Computed values

Task: estimate the HSE result for interstitial C near the interface of Al2O3 on 4H-SiC(0001) (1.7 Å into the 4H-SiC from interface 2, the C face, (000-1), of 4H-SiC against Al2O3, bonded to 2 C at charge +2, bonded to 2 C + 1 Si at charge -2) (remark: one site in one model; includes a wider rearrangement of the stack; the defect moves or rebonds away from this site; not converged with the cell's size; this method missed its lab check).
Answer: vertical level above valence band of 4H-SiC (charge 0 to -1) 2.13 eV, relaxation energy after the vertical transition (charge 0 to -1) 0.46 eV, vertical level above valence band of 4H-SiC (charge -1 to 0) 1.18 eV, relaxation energy after the vertical transition (charge -1 to 0) 0.48 eV and mass-weighted displacement ΔQ between the charge states (0/-1) 0.9 amu^½ Å